First-principles data

Within DFT (LDA), Ba6Sr2MgCa3 (Imm2, #44) (remark: doubtful: it includes the strain energy of another functional's geometry) is found to have a mixing energy relative to Ba2SrCa and Ba2MgCa in the F-43m structure of 14.10 meV atom⁻¹.